Crystal; Space group; System; Functional; Remark; Result
h-BN; P63/mmc; C_N–O_N pair, at the measured lattice, charge +1, spin 1/2, about Cs symmetry, nucleus: N with 3 B at 1.40 to 1.48 Å, 2.53 Å from the atom with the most spin; HSE; -; "isotropic hyperfine parameter A_iso of ¹⁴N 1.53 MHz; dipolar hyperfine coupling T of ¹⁴N (A∥ = A_iso + 2T) 2.52 MHz; C_Q(¹⁴N) -0.42 MHz; asymmetry parameter η 0.24; spin density integrated over the atom's Voronoi cell 0.046 electrons; s-orbital spin population in the atom's PAW sphere 0.001 electrons"
SiCl3–H bond-breaking step SiHCl3* → SiCl3* + H* on Si-terminated t-MoSi2(112) with 8.1 CO nm⁻² preadsorbed; -; 1.24 nm² cell; optB88-vdW//rev-vdW-DF2; "the same calculation in rev-vdW-DF2 missed its lab check on clean surfaces' barriers; the layer has a lower arrangement that the search missed; the surface itself rearranges; counts from the reactant's rearranged layer; the top may be too high, as its layer is in a higher form than the reactant's; may include a further rebuilding of the surface; only an estimate, as no saddle converged"; transition-state destabilization relative to the clean surface, both energies referenced to the gas (positive = less stable) 0.14 eV
reaction Ni(iPr-amd)2* → Ni(iPr-amd)* + iPr-amd* on Al/Ni-terminated NiAl(110) precovered with 8.5 H per nm²; -; 1.64 nm² cell, iPr-amd: N,N'-diisopropylacetamidinate; harmonic transition-state theory on rev-vdW-DF2; "this method missed its lab check on clean surfaces' barriers; the barrier may be far too high, as the path may not begin at the reactant's lowest pose; the surface itself rearranges; DFT didn't follow the whole path; may be too fast, as any rise to the separated fragments isn't counted"; "log₁₀ of the forward rate constant k_f (s⁻¹) at 200 °C 6.7; log₁₀ of the forward rate constant k_f (s⁻¹) at 300 °C 7.7; log₁₀ of the forward rate constant k_f (s⁻¹) at 400 °C 8.4"
near-interface Si dangling bond with three C back-bonds at SiO2/4H-SiC(11-20); -; 0.8 Å into the 4H-SiC from interface 1, total charge 0, reaction: Si-H + H′2 → Si-H′ + HH′; r2SCAN+rVV10; "one path at one site in one model; an end point may not be fully relaxed; the path dips below its end; the products have a lower arrangement; the same calculation in HSE06 missed its lab check"; "reverse activation energy 2.51 eV; total-energy change from initial to final state 0.15 eV"
3C-SiC; -; Ni_Si, 3C polytype, charge 0, spin 1, about Cs symmetry, nucleus: C with 3 Si at 1.88 to 1.90 Å and 1 Ni at 1.96 Å, 1.96 Å from the atom with the most spin; PBEsol on HSE06 geometries; -; "A_iso(¹³C) 0.03 MHz; b(¹³C) (where A∥ = a + 2b) -1.46 MHz; spin density integrated over the atom's Voronoi cell 0.044 electrons"
Si; Fd-3m; H interstitial at the perfect 60° dislocation, Burgers vector 1/2⟨110⟩, line along ⟨110⟩, glide plane (111), core structure: glide set, with a 5/7 ring and its core atoms paired along the line, one defect per 15.4 Å of line; HSE06 on r2SCAN geometries; not checked against measurements; "equilibrium charge state q at the dislocation core for E_F = E_VBM + E_g/2 0.00 e; ground-state charge of the defect in bulk material away from the dislocation, E_F at the middle of the band gap 1 e; Fermi level above the bulk VBM at which the defect at the core changes between charge states +1 and 0 0.46 eV; (+1/-1) transition level above the bulk valence band maximum for the defect in bulk material 0.81 eV"
H_i defect in amorphous In-Ga-Sn-Zn oxide (In:Ga:Sn:Zn = 2:1:1:2); -; -; HSE06 (relaxed in HSE06); "a learned potential made the glass; the activation energy is too high, to judge by measurements on In-Ga-Zn oxides"; standard deviation over samples of the barrier to long-range migration out of the deepest site, charge state +1 0.19 eV
one Sc atom on a free-standing octahedral (1T) TiS2 monolayer missing one S atom from the upper face and a nearest S atom from the lower face; -; -; r2SCAN+rVV10; "this method missed its lab check; the empty opening is metastable"; "energy of the transition state for crossing the sheet, with the free atom as zero -4.42 eV; relative energy of the pass-through transition state (zero: Sc atom in its bulk) -0.23 eV; transition-state energy for passing through the sheet, relative to an adatom on the pristine sheet 1.75 eV"
ZrB2; P6/mmm; vacancy-assisted Ga migration, on Zr's site, paired with a vacancy of Zr; PBEsol on r2SCAN geometries; "the same calculation in r2SCAN missed its lab check; may not be converged with the cell's size"; activation energy of diffusion at a fixed vacancy concentration 4.49 eV
Ni2Si; Pnma; Cu_Ni, the lowest of the inequivalent sites; PBEsol on r2SCAN geometries; not checked against measurements; solution energy of Cu relative to bulk Cu and bulk Ni 0.81 eV
gas-phase dissociation Y(NH2)(OEt)2 → Y(NH2)(OEt) + OEt; -; -; PBE0-D3(BJ)//ωB97X-D3(BJ); "not checked against measurements; a structure keeps a stray imaginary mode"; BDE at 0 K 4.55 eV
bixbyite In2O3; Ia-3; Ga_In–F_i pair, in its lowest form at each charge; DD-r2SCAN; "the supercell may bias an open shell's anisotropy; not checked against measurements"; "lower bound over defect orientations of the formation energy change per unit tensile biaxial strain in the (001) plane, defect charge 0 -20 meV/%; (dE_f/dε_∥)_max over orientations, (001) biaxial strain, tension positive, q = 0 20 meV/%; minimum ∂E_form/∂ε over orientations, uniaxial tension along [110] with lateral relaxation, charge state 0 -56 meV/%; strain derivative of the defect formation energy for uniaxial stress along [110] (tensile strain positive), charge state 0, maximum over defect orientations 42 meV/%"
Rh2Si; Pnma; Co2Si-type structure, axes b < a < c, in tension along [100], other stresses relaxed; r²SCAN; -; "transverse strain ε_[010] under an applied tensile strain of 15% -4.7 %; transverse strain ε_[010] under an applied tensile strain of 17.5% -5.4 %; transverse strain ε_[010] under an applied tensile strain of 18.8% -5.7 %; transverse strain ε_[010] under an applied tensile strain of 20% -5.9 %; transverse strain ε_[010] under an applied tensile strain of 22.5% -6.3 %"
NiSi; Pnma; random substitution of silicon by sulfur, 12.0 per 100 lattice sites, or 24% of the Si sites; GGA-PBEsol; -; "mass per unit volume 6.03 g/cc; volume change relative to the perfect crystal with the same number of lattice sites (uncertainty at least 0.5 percentage points) 2.1 %"
reaction Ir(Cp)* → Ir(cyclo[CCHCHCHCH])* + H* on Ir(100); -; -; r2SCAN+rVV10//rev-vdW-DF2; the same calculation in rev-vdW-DF2 missed its lab check; activation barrier relative to the adsorbed reactant 1.29 eV
reaction Rh(C2H4)2(acac)* → Rh(C2H4)2* + acac* on Rh(111) precovered with 23.5 B per nm²; -; 1.57 nm² cell, acac: acetylacetonate; rev-vdW-DF2; "the layer has a lower arrangement that the search missed; the surface itself rearranges; the search may have missed a lower arrangement of the layer; DFT didn't follow the whole path"; "TS Rh···O distance (bond cleavage) 2.46 Å; magnitude of the TS imaginary frequency with the slab atoms held fixed 54 cm^-1; net Bader charge of the adsorbate at the transition state -0.28 e"
Ru; P63/mmc; atomic I adsorbate on the (0001)-oriented surface, unreconstructed, with the A step (close-packed, with a square microfacet), on the vicinal (01-19) surface with terraces 10.5 Å wide on average, between A and B steps in turn, one I per 8.1 Å of step, with I at the step, bonded to 2 Ru of the step's edge, 2 Ru of the step's foot and 1 Ru of the terrace; RPBE on rescaled PBEsol geometries; not checked against measurements; E − E(most stable terrace site) -0.02 eV
amorphous In-Ga-Zn-O (In:Ga:Zn = 2:1:1); -; O atom (bonded to 2 In and 1 Ga at 1.81 to 2.18 Å), defect-free, quenched sample 8; r²SCAN; "such values missed their lab check; a learned potential made the glass"; "C_Q(¹⁷O) 4.42 MHz; electric field gradient asymmetry parameter 0.28"
HfSiO4; I41/amd; Al on Si's site next to Ti on Hf's site, in its lowest form at each charge; HSE; "the supercell may bias an open shell's anisotropy; not checked against measurements"; "rate of change of the formation energy with equibiaxial tensile strain in (001), charge +1, Fermi level at the top of the valence band 106 meV/%; strain derivative of the defect formation energy for uniaxial stress along [100] (tensile strain positive), charge state +1, E_F at the VBM, minimum over defect orientations 27 meV/%; strain coefficient of the formation energy (tension positive) for uniaxial loading along [100] with free lateral relaxation, most positive over orientations, charge +1, Fermi level at E_V 73 meV/%"
reaction Ti(cyclo[CCHCHCHCH])(CH3)2(Cp)* → Ti(CH3)2(Cp)* + cyclo[CCHCHCHCH]* on Si/Ti-terminated C54-TiSi2(131) (axes a < b < c); -; -; optB88-vdW//rev-vdW-DF2; "the same calculation in rev-vdW-DF2 missed its lab check; an adsorbate's ring lies on the surface, and has nearly left its metal"; activation barrier relative to the adsorbed reactant 0.94 eV
diamond-cubic Ge; Fd-3m; interstitial Ti, at the measured lattice, charge +1, spin 3/2, about Td symmetry, nucleus: Ge with 4 Ge at 2.45 Å, 6.19 Å from the atom with the most spin, mean of 12 alike; r2SCAN on HSE06 geometries; -; spin density integrated over the atom's Voronoi cell 0.005 electrons
Nb2N; P-31m; F_i, another low site, F next to 6 Nb and 8 N, 2.18 Å from the nearest ideal Nb site; r²SCAN; not checked against measurements; energy above the r2SCAN ground-state configuration (F coordinated by 4 Nb and 3 N, ZPE not included) 0.31 eV
O vacancy with 2 N in place of 2 O beside it near the interface of amorphous SiO2 on β-Ga2O3(-201); -; 1.0 Å into the β-Ga2O3 from interface 1; HSE; "one site in one model; this method missed its lab check"; a_iso (14N, atom with the most spin, q = +4) 13.6 MHz
interstitial O near the interface of Hf0.5Zr0.5O2/SiO2 on Si(001); -; 0.7 Å into the amorphous SiO2 from interface 2, the first interface of SiO2 with Hf0.5Zr0.5O2, bonded to 1 Hf + 2 Zr at charge 0, bonded to 1 Hf + 2 Si at charge -2; HSE; "one site in one model; the defect moves or rebonds away from this site; its depth differs with its charge; this method missed its lab check"; effective Hubbard correlation energy U of the defect at charge -1 -3.05 eV
stibnite Sb2S3; Pnma; interstitial W; r2SCAN+rVV10 with HSE06 band edges; "a lower state may be missing; spin-orbit coupling matters here, and is left out; less sure for a partly filled d or f shell"; "E(+5/+3) - E_VBM 0.88 eV; E_CBM - E(+5/+3) 0.95 eV; E(0/−1) - E_VBM 1.44 eV; E_CBM - E(0/−1) 0.39 eV; E(−1/−4) - E_VBM 1.50 eV; E_CBM - E(−1/−4) 0.33 eV"
free-standing (001) slab of monoclinic (P21/c) ZrO2 with 6 cation layers; -; 2×1 cell, bare, doped with 2 Y for Zr and 1 O vacancy per 54 Å² cell, dopants in the second cation layer; r2SCAN on r2SCAN+rVV10 geometries; "not checked against measurements; includes a lasting rearrangement of the host"; "solution energy relative to bixbyite Y2O3 and monoclinic ZrO2 -0.048 eV per Y; doping-induced shift of the dopant-side vacuum level relative to the far-side vacuum level -0.57 eV"
antiferrodistortive TiSrO3; -; Pt_Ti, charge +1, spin 1/2, about C1 symmetry, nucleus: O with 1 Pt at 1.93 Å, 1 Ti at 2.07 Å and 3 Sr at 2.64 to 2.78 Å, 1.93 Å from the atom with the most spin; HSE; some of the distortion may be the host's own; "¹⁷O isotropic hyperfine coupling constant -10.4 MHz; ¹⁷O anisotropic HFCC A_aniso (A∥ = A_iso + 2A_aniso) -22.7 MHz; ¹⁷O C_Q -7.09 MHz; asymmetry parameter η 0.62; spin density integrated over the atom's Voronoi cell 0.138 electrons; s-orbital spin population in the atom's PAW sphere 0.002 electrons"
Ti; P63/mmc; kink in the close-packed steps (A and B in turn) on the (0001) surface, unreconstructed, from the vicinal (-1 3 -2 18) surface with kinks 7.2 Å apart and terraces 9.0 Å wide, mean of the A and B steps, mean over the Ti atoms with 8 neighbours within 3.41 Å; GGA-PBEsol; -; "z − z_bulk (z along the outward normal of the vicinal surface) -0.20 Å; average change from bulk in the lengths of bonds to neighboring atoms -1.8 %; centroid of the occupied d-projected DOS with respect to E_F -1.05 eV"
cubic ZnS:I (F-43m) with I_S on 1.56% of S sites, 4.0×10²⁰ cm⁻³; -; periodic array of neutral dopants, at the undoped r2SCAN lattice, no spin-orbit coupling; TASK on r2SCAN geometries; the same calculation in HSE06 missed its lab check; "computed ΔE_g (undoped host, same electron density, jellium background) -0.028 eV; increase in the optical gap ΔE_g,opt (undoped host, equal electron density in jellium) 0.679 eV; optical mass of the pristine host at the same free-electron density with compensating jellium 0.397 mₑ; intraband plasma frequency of the pure host at equal electron doping with a homogeneous neutralizing background 1.18 eV"
bare Al(111) substrate; -; ordered monolayer of the phosphonic acid C8H19O3P (R-PO(OH)2 → RPO3H* + ½ H2, R = octyl), 3.63 molecules per nm², 1 per cell; rev-vdW-DF2; -; "number of gauche defects in the chains 0 per cell; ⟨N_bonds⟩ (molecule–surface) 2 per molecule; average adsorbate–substrate bond length d(O–Al) 1.95 Å"
amorphous In-Ga mixed oxide with a molar In-to-Ga ratio of 1:1; -; "In atom (with a share of the trapped electrons; neighbours O at 2.13, 2.19 and 2.28 Å; nearest metal Ga at 3.42 Å; 2.4 Å from the defect) at interstitial H (charge -1; as a hydroxyl; nearest metals In at 2.4 Å, Ga at 2.4 Å, Ga at 2.5 Å, Ga at 2.8 Å and Ga at 3.1 Å)"; LAK on r2SCAN geometries; "such values missed their lab check, which had only other elements; a learned potential made the glass; it may ionize in a larger cell; metals trap two of the electrons, and in HSE06 such forms are almost never as stable as charge +1"; "C_Q (e²qQ/h) of ¹¹⁵In -308 MHz; electric field gradient asymmetry parameter 0.21"
attack of HF(aq) that breaks the Si–N bond of SiF3-N(SiH3)2 (a cluster representing silicon nitride); -; 1 further explicit water, etchant at 1 mol/L, associative path; DLPNO-CCSD(T)/CBS//B3LYP-D4 plus ωB97M-V/SMD solvation; "this method missed its lab check; the change with temperature is unreliable; ωB97M-V's Si-N barriers are far below those from measured etch rates"; common logarithm of the transition-state theory (TST) rate per bond per second in 1 molar etchant at 80 °C 0.8